Compound  Space group  Case  Method  Result
orthorhombic SiGe  Pmc2₁, #26  v(Si)[0] center (next to 3 Ge and 1 Si), 24-atom host supercell  PBE  average outward displacement of the defect's nearest neighbors -0.329 angstrom; greatest distance moved by any host atom 0.462 angstrom
tetragonal CsMn₂P₂ (cesium manganese phosphide)  I4/mmm, #139  v(P)[0] center, 25-atom host supercell  PBEsol  average outward displacement of the defect's nearest neighbors -0.011 angstrom; greatest distance moved by any host atom 0.061 angstrom
CuAu-ordered GaInSb₂  -  Sb(Ga)[0] center, 32-atom host supercell  PBEsol  average outward displacement of the defect's nearest neighbors 0.251 angstrom; greatest distance moved by any host atom 0.254 angstrom
tetragonal HfZr₂TiO₈ (hafnium zirconium titanium oxide)  I4̄, #82  Hf(Zr)[0] center (4-fold site), 24-atom host supercell  PBEsol  average outward displacement of the defect's nearest neighbors -0.004 angstrom; greatest distance moved by any host atom 0.019 angstrom
tetragonal Fe-Co-Cu compound Fe₂Co₃Cu₃  P4mm, #99  Fe(Cu)[0] center (next to 2 Co, 6 Cu and 4 Fe), 32-atom host supercell  PBEsol  average outward displacement of the defect's nearest neighbors -0.007 angstrom; greatest distance moved by any host atom 0.031 angstrom
orthorhombic Zn₃CdAs₈ (zinc cadmium arsenide)  C222, #21  v(Zn)[0] center (site 2 of 2), 24-atom host supercell  r²SCAN  average outward displacement of the defect's nearest neighbors 0.073 angstrom; greatest distance moved by any host atom 0.125 angstrom
trigonal Ta₂CN  P3m1, #156  v(N)[0] center, 36-atom host supercell  r²SCAN  average outward displacement of the defect's nearest neighbors -0.084 angstrom; greatest distance moved by any host atom 0.304 angstrom
GeSi2N4  Cc  neutral N-on-Ge antisite, 28-atom cell  PBE  average outward displacement of the defect's nearest neighbors -0.074 angstrom; greatest distance moved by any host atom 0.327 angstrom
A-type Y₂O₃  -  v(O)[0] center (4-fold site), 30-atom supercell at +1% (0001) epitaxial strain  PBE  average outward displacement of the defect's nearest neighbors 0.003 angstrom; greatest distance moved by any host atom 0.061 angstrom
InGaAl2N4  P-42m  neutral Al-on-In antisite, 32-atom cell  PBEsol  average outward displacement of the defect's nearest neighbors -0.193 angstrom; greatest distance moved by any host atom 0.193 angstrom
trigonal NbWSe₂Te₂  P3m1, #156  W(Nb)[0] center, 24-atom host supercell  PBE+D3(BJ)  average outward displacement of the defect's nearest neighbors -0.045 angstrom; greatest distance moved by any host atom 0.102 angstrom
hexagonal WVS₄ (tungsten vanadium sulfide)  P6̄m2, #187  Va(W)[0] center, 24-atom host supercell  PBE+D3(BJ)  average outward displacement of the defect's nearest neighbors 0.002 angstrom; greatest distance moved by any host atom 0.066 angstrom
rhombohedral Sb₂Te₃  -  Sb(Te)[0] center (6-fold site), 35-atom supercell at +2% (0001) epitaxial strain  PBE+D3(BJ)  average outward displacement of the defect's nearest neighbors -0.070 angstrom; greatest distance moved by any host atom 0.072 angstrom
rhombohedral Ru₄GeSi₃  R3, #146  Ge(Si)[0] center, 32-atom host supercell  r²SCAN  average outward displacement of the defect's nearest neighbors 0.021 angstrom; greatest distance moved by any host atom 0.056 angstrom
MoZn7  Fm-3m  neutral Mo vacancy, 32-atom cell  PBEsol  average outward displacement of the defect's nearest neighbors -0.012 angstrom; greatest distance moved by any host atom 0.022 angstrom
rhombohedral Sn₃Ge₃N₈  R3̄m, #166  v(Sn)[0] center, 28-atom host supercell  PBEsol  average outward displacement of the defect's nearest neighbors 0.102 angstrom; greatest distance moved by any host atom 0.149 angstrom
hexagonal Sc-Ga-Bi compound Sc₂GaBi₃  P6̄m2, #187  v(Bi)[0] center (6-fold site), 24-atom host supercell  PBE  average outward displacement of the defect's nearest neighbors 0.142 angstrom; greatest distance moved by any host atom 0.144 angstrom
tetragonal Cu₂GaAlSe₄ (copper gallium aluminum selenide)  I4̄, #82  Ga(Al)[0] center, 32-atom host supercell  PBEsol  average outward displacement of the defect's nearest neighbors 0.019 angstrom; greatest distance moved by any host atom 0.022 angstrom
monoclinic Y₂ScInN₄ (yttrium scandium indium nitride)  C2/m, #12  v(In)[0] center, 32-atom host supercell  PBEsol  average outward displacement of the defect's nearest neighbors 0.140 angstrom; greatest distance moved by any host atom 0.151 angstrom
trigonal NbWSe₃Te  P3m1, #156  Te(Nb)[0] center, 24-atom host supercell  rev-vdW-DF2  average outward displacement of the defect's nearest neighbors 0.180 angstrom; greatest distance moved by any host atom 0.241 angstrom
trigonal InBPAs  P3m1, #156  As(P)[0] center, 36-atom host supercell  PBEsol  average outward displacement of the defect's nearest neighbors 0.081 angstrom; greatest distance moved by any host atom 0.081 angstrom
rhombohedral SnSi₅N₈  R3̄m, #166  v(N)[0] center (next to 4 Si), 28-atom host supercell  r²SCAN  average outward displacement of the defect's nearest neighbors 0.062 angstrom; greatest distance moved by any host atom 0.119 angstrom
rhombohedral HfTiCo₂Sb₂ (hafnium titanium cobalt antimonide)  R3m, #160  Hf(Sb)[0] center (4-fold site), 24-atom host supercell  PBEsol  average outward displacement of the defect's nearest neighbors -0.043 angstrom; greatest distance moved by any host atom 0.087 angstrom
monoclinic PtSnS₂Se₂  P2/m, #10  v(Sn)[0] center, 24-atom host supercell  PBE+D3(BJ)  average outward displacement of the defect's nearest neighbors -0.013 angstrom; greatest distance moved by any host atom 0.380 angstrom
rhombohedral GeSi₉  R3m, #160  v(Ge)[0] center, 40-atom host supercell  PBEsol  average outward displacement of the defect's nearest neighbors -0.321 angstrom; greatest distance moved by any host atom 0.509 angstrom
orthorhombic Ga₄PAs₃  Amm2, #38  v(As)[0] center (site 1 of 2), 48-atom supercell at -1.5% (001) epitaxial strain  PBEsol  average outward displacement of the defect's nearest neighbors -0.331 angstrom; greatest distance moved by any host atom 0.553 angstrom
trigonal HfTi₂N₃ (hafnium titanium nitride)  P3̄m1, #164  Ti(Hf)[0] center, 24-atom host supercell  r²SCAN  average outward displacement of the defect's nearest neighbors -0.020 angstrom; greatest distance moved by any host atom 0.048 angstrom
Hf2AlTiC4  Pmmm  neutral Hf vacancy, 32-atom cell  LDA  average outward displacement of the defect's nearest neighbors 0.060 angstrom; greatest distance moved by any host atom 0.075 angstrom
rhombohedral Zn₃GeO₄  R3m, #160  v(Zn)[0] center (site 1 of 3), 32-atom host supercell  rev-vdW-DF2  average outward displacement of the defect's nearest neighbors 0.039 angstrom
orthorhombic GeSiO₄  Cmmm, #65  Ge(Si)[0] center, 48-atom host supercell  PBEsol  average outward displacement of the defect's nearest neighbors 0.073 angstrom; greatest distance moved by any host atom 0.080 angstrom
monoclinic Sn₃GeSi₂N₈  Pm, #6  v(Sn)[0] center (site 2 of 3), 28-atom host supercell  PBEsol  average outward displacement of the defect's nearest neighbors 0.077 angstrom; greatest distance moved by any host atom 0.292 angstrom
TlSe-type InTlTe₂  -  In(Tl)[0] center, 32-atom host supercell  r²SCAN  average outward displacement of the defect's nearest neighbors -0.014 angstrom; greatest distance moved by any host atom 0.033 angstrom